Crystal; Space group; Functional; Result
Cr4Cs3O12; R3; r²SCAN+rVV10; total magnetic moment per atom 0.0 μB per atom
Cl4NaTi; P21/c; r²SCAN+U; formation energy -1.9 eV atom⁻¹
Cl2Mg2NaP; P-3m1; r²SCAN+rVV10; decomposition energy (negative if stable) 25 meV/atom
Al3Fe; P63/mmc; DFT (PBEsol); total magnetic moment per atom 0.0 μB per atom
GdHS; P63/mmc; r2SCAN meta-GGA; "shear modulus G 70 GPa; modulus of elasticity in tension 168 GPa"
Lu4ZrTl3; I4/mcm; r2SCAN meta-GGA; average volume per atom 25 Å^3/atom
As4GeTe7; P-1; rev-vdW-DF2; average volume per atom 29 Å^3/atom
Mn3Co6Ge2As; Immm; r2SCAN meta-GGA; total magnetic moment per atom 1.3 μB per atom